Calculated properties

Task: estimate the PBEsol result for the band of the symmetric C-H stretch of CH2 bonded to C and N (the lower in wavenumber of 2 such; one mode per cell) at the reacting site before the step (O)2Hf(NEtMe)2* + H2O → (O)2Hf(NEtMe)(OH)* + HNEtMe (earlier: Hf(NEtMe)4 binds at O-H and loses NEtMe as HNEtMe, then the grafted group loses NEtMe as HNEtMe to another O-H) on amorphous SiO2 with 4.1 OH/nm² (1.5 nm² per periodic cell) (remark: not checked against measurements; one small patch, and a learned potential made the glass; rough, from few k-points).
Answer: integrated IR absorption intensity per cell, summed over both in-plane polarisations 32 km/mol